Simulation summary

Sn5S2Te3 (space group Cm), -2% (001) biaxial strain by PBEsol -> volume 27.3 Å³/atom
WAlS4 (space group Cmmm), [100]–[001] shear strain: +1.8% by PBEsol -> lowest optical phonon at the zone centre (negative if imaginary) -137.4 cm⁻¹